Calculated properties

compound  symmetry  system  functional  remark  result
CuInW2O8 (copper indium tungsten oxide)  C2/c  gadolinium replacing indium, in the growth limit that most favours this defect  r2SCAN with HSE06 band edges  -  formation energy with Fermi level at valence band top (charge 0) 0.49 eV
NiCo4VS8 (nickel cobalt vanadium sulfide)  R3m  neutral vanadium vacancy, V-rich regime  r2SCAN meta-GGA  ends as Co on V's site, 4.1 Å from a vacancy of Co  defect formation energy 3.30 eV
a-Al0.8Er0.2O1.5/SiGe3 insulator-semiconductor interface  -  -  r2SCAN meta-GGA  a learned potential made the glass; this method failed its lab check  insulator density 4.313 g/cm³; insulator's optical permittivity 2.882
Ba2Si3O8  P21  La on Ba's site, site 2a at 0.08 0 0.11, in the growth that favours it most  r2SCAN with HSE06 band edges  further charges may be stable  formation energy with Fermi level in mid gap -0.45 eV
tetragonal BaTiO3(110) grown on rhombohedral SrCN2(01-12)  -  -  r2SCAN+rVV10  -  interface dipole 1.31 eV
intermetallic Co2Pd  P-3m1  -  r2SCAN + SOC  -  magnetic anisotropy constant 0.27 MJ/m³; magnetic anisotropy energy 0.031 meV per magnetic atom; magnetic anisotropy field 0.53 T; magnetic hardness parameter 0.45; bound on the energy product 318 kJ/m³
YCuW2O8 (yttrium copper tungsten oxide)  P-1  -  r2SCAN + SOC  The undoped crystal's own electrons and holes change the coefficient by 10 μV/K or more up to 10¹⁸ per cm³ at 900 K, and the second set's often at heavier doping and lower temperature too. Those values hang on the gap, and on giving electrons and holes the same relaxation time. r2SCAN usually makes a gap too narrow. HSE06 gives these bands a gap of 2.35 eV  undoped Seebeck coefficient (third, 600 K) -14 μV/K
YNi2Ge2 (yttrium nickel germanide)  I4/mmm  -  r2SCAN meta-GGA  -  lowest plasmon 16.13 eV; width of hyperbolic range 0.00 eV
intermetallic CaIn15Sn4  P4/mmm  -  r2SCAN meta-GGA  -  energy above hull 74 meV/atom
intermetallic TaCo4Zn3  I4/mmm  -  r2SCAN + SOC  -  magnetic anisotropy constant 0.59 MJ/m³; magnetic anisotropy energy 0.091 meV per magnetic atom
LaYIr  C2/m  193Ir Mössbauer spectrum  r2SCAN meta-GGA  -  quadrupole splitting (Ir) 4.94 mm/s; field gradient Vzz (Ir) 32.0 ×10²¹ V/m²; field gradient's asymmetry (Ir) 0.06
intermetallic Ni12IrPt3  P4/mmm  -  r2SCAN + SOC  -  orbital moments (spins along c, Ir) 0.180 μB; orbital moments (spins along a, Ir) 0.181 μB
intermetallic Pd2PtAgAu4  P4/mmm  -  r2SCAN meta-GGA  -  field gradient Vzz (Pt) -3.85 ×10²¹ V/m²; field gradient's asymmetry (Pt) 0.00; field gradient Vzz (Au) 4.11 ×10²¹ V/m²; field gradient's asymmetry (Au) 0.84
BiGa2CrO6 (bismuth gallium chromium oxide)  C2/c  -  r2SCAN + SOC  -  orbital moments (spins along [−0.03 0 1], Cr) -0.034 μB
GeSiS3  P2_1/c  electrons  r2SCAN + SOC  -  Seebeck coefficient at 600 K (doping 1e+21 per cm³) -41 μV/K
tetragonal strontium magnesium molybdate  -  lithium replacing strontium  r2SCAN with HSE06 band edges  -  transition level above valence band (0/-1) 0.93 eV; transition level below conduction band (0/-1) 2.61 eV